Calculated properties

orthorhombic ThCoH2 (Cmcm, orthorhombic) | DFT (r2SCAN) | density: 9.47 g/cc | decomposition energy ΔEd (compound minus competing phases): 39 meV atom⁻¹ | atomization energy per atom: 4.21 eV atom⁻¹ | electronic density of states at the Fermi level N(EF): 0.17 per eV per atom
rhombohedral Li3PtAl (R3m, rhombohedral) | DFT (r2SCAN) | density: 5.50 g/cc | decomposition energy ΔEd (compound minus competing phases): 14 meV atom⁻¹ | atomization energy per atom: 3.37 eV atom⁻¹ | electronic density of states at the Fermi level N(EF): 0.35 per eV per atom